Simulation summary

With GGA-PBE, we obtain for the (100) surface plane of tin antimonide (space group P4/mmm) (d_slab = 15.5 Å) a surface energy of 0.34 J/m².
With LDA, we obtain for the (110) surface plane of zincblende boron phosphide (d_slab = 9.6 Å) an electron affinity of 5.32 eV.